DFT (PBE) gives PdPt3Se8 (palladium platinum selenide) (R-3, #148) (remark: doubtful: it includes the strain energy of another functional's geometry) an E_mix (ref. PdSe2 and PtSe2, both Pa-3) of 2.175 meV atom⁻¹.
DFT (PBE) predicts that PdPtSe4 (palladium platinum selenide) (P2_1/c, #14) (remark: doubtful: it includes the strain energy of another functional's geometry) has an E_mix (ref. PdSe2 and PtSe2, both Pa-3) of 3.712 meV atom⁻¹.